Simulation summary

Crystal & Symmetry & System & Functional & Remark & Result \\
\hline
Ge₂As₂Te₅ & #164 & Re_Ge center, dopant: Re, 12.5% & DFT (LDA) & doubtful: the moment doesn't fit the electron count, so bands are partly filled on this k-mesh & net spin magnetic moment per cell 1.205 Bohr magnetons; maximum site-projected spin moment 0.524 Bohr magnetons \\
Ag₃Ga₂AlSe₆ & #82 & Sn_Ga center (site 2 of 3), 1/4 substitution & DFT-r2SCAN & doubtful: the moment doesn't fit the electron count, so bands are partly filled on this k-mesh & net spin magnetic moment per cell 0.759 Bohr magnetons; maximum site-projected spin moment 0.117 Bohr magnetons \\
YbRh₂ & #227 & neutral Rh_Yb center, 24 atoms per supercell & HSEsol & doubtful & net spin magnetic moment per cell 5.805 Bohr magnetons \\
BaSrBiAt & #160 & K_Sr center, 1/7 substitution & DFT-r2SCAN & - & net spin magnetic moment per cell 1 Bohr magnetons; maximum site-projected spin moment 0.156 Bohr magnetons \\